At the PBEsol on r2SCAN+rVV10 geometries level, an unsupported 8-cation-layer (101) slab cleaved from ferroelectric o-ZrO2 (Pca21) (bulk P along [001], 3 surface oxygen per face per 37 Å² cell replaced, each by 2 fluorine atoms) (remark: not checked against measurements; includes the effect of the field from its faces' net charge; it may have no barrier to the lower form; only metastable) shows an excess energy normalised to surface area, averaged over both sides, taking the crystal and free HF and H2O at 0 K as zero of -0.829 J m⁻² and an energy with respect to the bulk monoclinic (P21/c) phase and isolated HF and H2O molecules at 0 K of -187.5 meV per cation. At the PBEsol on r2SCAN+rVV10 geometries level, a Pca2_1 Hf0.5Zr0.5O2(111) ferroelectric capacitor with Rh(111) electrodes under short-circuit boundary conditions (6 cation planes thick, ordered alloy, fcc Rh strained to fit the film, abrupt single-domain model, polarization counted from cubic fluorite, with 1/2 N added for each outermost cation at its top interface, polarized toward the top interface) (remark: the same calculation in HSE06 missed its lab check) shows an electron barrier Φe at the interface with negative bound polarization charge of 1.82 eV, an electron Schottky barrier height with polarization pointing toward the interface of 2.02 eV, a p-type Schottky barrier with polarisation pointing away from the interface of 2.22 eV and a hole barrier Φh at the interface with positive bound polarization charge of 2.02 eV.